Simulation summary

According to PBE+D3(BJ), LaNaOS (P4/nmm) has a ΔEf of -2.39 eV/atom.